Simulation summary

BaPdSb2 [P21/m], neutral palladium vacancy defect (Vac_Pd), 32-atom supercell / DFT (r2SCAN) / density of electronic states g(E) within roughly 0.4 eV on either side of the Fermi level: 0.384 states/eV per atom
ZnAl [P4/nmm], neutral Al vacancy, 32-atom cell / DFT-PBEsol (remark: doubtful) / density of electronic states g(E) within roughly 0.4 eV on either side of the Fermi level: 0.355 states/eV per atom
HfZr2 [P6/mmm], neutral zirconium antisite on the hafnium site (Zr_Hf), 36-atom supercell / DFT (r2SCAN) / density of electronic states g(E) within roughly 0.4 eV on either side of the Fermi level: 0.824 states/eV per atom
InGaAlSb3 [Amm2], aluminum-site silicon (Si_Al), 1 out of 4 / DFT-PBEsol / density of electronic states g(E) within roughly 0.4 eV on either side of the Fermi level: 0.347 states/eV per atom
B2 CoAl, aluminum-site germanium (Ge_Al), 1 out of 16 / DFT-PBEsol / density of electronic states g(E) within roughly 0.4 eV on either side of the Fermi level: 0.569 states/eV per atom
TiAl3-type Pd3In [I4/mmm] / DFT-PBEsol / density of electronic states g(E) within roughly 0.4 eV on either side of the Fermi level: 0.582 states/eV per atom
Mg4Ta3MnN8 [R-3m], neutral manganese antisite on the tantalum site (Mn_Ta), 32-atom supercell / r²SCAN+rVV10 / density of electronic states g(E) within roughly 0.4 eV on either side of the Fermi level: 0.251 states/eV per atom / spin polarisation of the electronic states near the Fermi level: 48.07 % / total spin magnetic moment of the cell: 12.06 μ_B / largest single-site spin moment (m_max): 3.947 μ_B
ordered SnS1.5Se0.25Te0.25 [P3m1], tin-site antimony (Sb_Sn) (site 4 of 4), 1 out of 16 / optB88-vdW / density of electronic states g(E) within roughly 0.4 eV on either side of the Fermi level: 0.164 states/eV per atom
A15 V3Pt [Pm-3n], W substituting for V, 1 in 24 / DFT (r2SCAN) / density of electronic states g(E) within roughly 0.4 eV on either side of the Fermi level: 1.151 states/eV per atom
AuCu5Sn4Bi2 [P3m1] / r²SCAN+SOC / density of electronic states g(E) within roughly 0.4 eV on either side of the Fermi level: 0.385 states/eV per atom
MnPd5As [P4/mmm], arsenic-site lead (Pb_As), 1 out of 4 / DFT (r2SCAN) / density of electronic states g(E) within roughly 0.4 eV on either side of the Fermi level: 0.353 states/eV per atom / spin polarisation of the electronic states near the Fermi level: 17.14 % / total spin magnetic moment of the cell: 18.15 μ_B / largest single-site spin moment (m_max): 4.327 μ_B
Zr2RhNiCu2In2 [P-4m2], neutral nickel vacancy defect (Vac_Ni), 32-atom supercell / DFT-PBEsol / density of electronic states g(E) within roughly 0.4 eV on either side of the Fermi level: 0.582 states/eV per atom